DFT results

With r2SCAN, we obtain for ZrRhGe [Pnma] a product of resistivity and electron mean free path along the least favourable axis of 24.5 ×10⁻¹⁶ Ω m².

Calculations on Rb2Pt2RhS4 [Fmmm] with r2SCAN+rVV10 yield a minimum Rh–S interatomic distance of 2.34 Å, a minimum Pt–S interatomic distance of 2.35 Å and a minimum Rb–S interatomic distance of 3.34 Å.

With HSE06, we obtain for KUO2S [P4mm] a computed smallest direct gap of 3.05 eV.

Calculations on Nb3Fe8Pt [P3m1] with r2SCAN yield an average Bader charge of Nb of 1.02 e, an average Bader charge of Fe of -0.23 e and an average Bader charge of Pt of -1.19 e.

With r2SCAN+rVV10, we obtain for UPCl10 [P-1] a ΔE to next VB (same spin) of 0.05 eV and an energy offset to the valence-band maximum of the other spin channel of 1.13 eV.

Calculations on La3Ni6Sb5 [Pmmn] with r2SCAN yield a computed band-gap energy (incl. SOC) of 0.00 eV.

Calculations on Zr3CoNiRhAl3 [P-6] with r2SCAN yield a modulus of the cobalt nuclear quadrupole coupling e²Qq/h of 97.8 MHz, a highest-frequency Co NQR line of 21.0 MHz, a main component Vzz of the EFG tensor at Ni of 3.02 ×10²¹ V/m², a η of the EFG at Ni of 0.00, a modulus of the nickel nuclear quadrupole coupling e²Qq/h of 11.8 MHz and a highest-frequency Ni NQR line of 5.91 MHz.

With r2SCAN, we obtain for Ba3InSi [C2/m] an electron occupation of the 5p subshell per barium atom of 6.0, an occupied Ba 5p band center relative to the Fermi level of -14.26 eV, an electron occupation of the 5s subshell per indium atom of 1.7, an occupied In 5s band center relative to the Fermi level of -4.90 eV, an electron occupation of the 5p subshell per indium atom of 3.0 and an occupied In 5p band center relative to the Fermi level of -0.80 eV.